Calculated properties

According to DFT (r2SCAN), Zr15O2 (P-3) has a density of 6.52 g/cc, a cohesive energy of 6.03 eV per atom and a N(EF) of 1.026 per eV per atom. According to DFT (r2SCAN), Na2Co2Al2O7 (P-31m) has a density of 4.14 g/cc, a formation energy with respect to competing phases of 85 meV per atom and a cohesive energy of 5.14 eV per atom.